| Formula | Symmetry | Functional | Volume [Å³/atom] |
|---|---|---|---|
| WSn$_2$MgO$_6$ | R3 | DFT-PBEsol | 12.8 |
| Ta2CuAl5 | P4/mmm | DFT-PBEsol | 15.4 |
| Zn$_2$Pt$_3$Sr | P6/mmm | optB88-vdW | 18.7 |
| BaSr3Cl8 | Pm-3m | DFT-r2SCAN | 29.6 |